First-principles data

When the reaction O-H* + Ru(EtCp)2 → O-Ru(EtCp)* + EtCpH (Ru(EtCp)2 = bis(ethylcyclopentadienyl)ruthenium) at a full inhibitor layer of benzoic acid (bound by PhCOOH + OH* → C7H5O2* + H2O; 3.4 per nm²), less one molecule per cell, on amorphous SiO2 with 4.1 OH per nm² (1.45 nm² cell) is calculated with r2SCAN+rVV10 (remark: not checked against measurements; one patch of a glass that a learned potential made; the slab has a lower form), the transition-state energy (relative to the separated reactants) is 2.42 eV, the activation barrier (from the adsorbed state) is 3.67 eV, the reaction energy (from the separated reactants to the adsorbed products) is 1.78 eV and the reaction energy (from the separated reactants to the separated products) is 2.42 eV.
We ran optB88-vdW//r2SCAN+rVV10 on the reaction [C6H5N]H* + Hf(OiPr)4 → [C6H5N]Hf(OiPr)3* + iPrOH (Hf(OiPr)4 = tetraisopropoxohafnium) at a full inhibitor layer of aniline (bound by aniline → C6H6N* + ½ H2; 2.7 per nm²) on bare tungsten(110) (1.48 nm² periodic slab model) (remark: not checked against measurements; an unconfirmed saddle) and found that its transition-state energy (relative to the separated reactants) is -0.53 eV and its activation barrier (from the adsorbed state) is 1.09 eV.
When the reaction [C6H5N]H* + Hf(NMe2)4 → [C6H5N]Hf(NMe2)3* + HNMe2 (Hf(NMe2)4 = tetrakis(dimethylamido)hafnium) at a full inhibitor layer of aniline (bound by aniline → C6H6N* + H*; 1.7 per nm²) on unpassivated a-HfO₂ slab without adsorbates (1.19 nm² periodic slab model) is calculated with rev-vdW-DF2//r2SCAN+rVV10 (remark: not checked against measurements; one patch of a glass that a learned potential made), the transition-state energy (relative to the separated reactants) is 0.55 eV, the activation barrier (from the adsorbed state) is 1.97 eV, the reaction energy (from the separated reactants to the adsorbed products) is -0.28 eV and the reaction energy (from the separated reactants to the separated products) is -0.15 eV.
When the reaction Hf(NMe2)4 → Hf(NMe2)3* + NMe2* (Hf(NMe2)4 = tetrakis(dimethylamido)hafnium) at a full inhibitor layer of pentanenitrile (bound by BuCN → C5H8N* + ½ H2; 2.5 per nm²) on bare ruthenium(0001) (1.57 nm² periodic slab model) is calculated with r2SCAN+rVV10 (remark: not checked against measurements; an unconfirmed saddle; the inhibitors move aside, over an unknown barrier), the transition-state energy (relative to the separated reactants) is 0.51 eV, the activation barrier (from the adsorbed state) is 1.38 eV and the shift of the transition-state energy by the inhibitor (inhibited less uninhibited surface, each at its best site) is 3.71 eV.
We ran optB88-vdW//r2SCAN+rVV10 on the reaction Co(CO)3(NO) → Co(CO)2(NO)* + CO* at a full inhibitor layer of butanethiol (bound by BuSH → C4H9S* + ½ H2; 6.1 per nm²), less one molecule per cell, on bare copper(111) (1.48 nm² periodic slab model) (remark: not checked against measurements; the inhibitors move aside, over an unknown barrier; the top may be a constrained point on the way into the layer) and found that its transition-state energy (relative to the separated reactants) is 0.97 eV and its shift of the transition-state energy by the inhibitor (inhibited less uninhibited surface, each at its best site) is 1.40 eV.
We ran r2SCAN+rVV10 on the reaction C4H4N* + H2 → pyrrole + H* at a full inhibitor layer of pyrrole (bound by pyrrole → C4H4N* + ½ H2; 3.9 per nm²) on TiN(100) (clean surface) (1.78 nm² periodic slab model) (remark: this method missed its lab check on layers' densities and losses; a lower path may exist) and found that its transition-state energy (relative to the separated reactants) is 0.74 eV.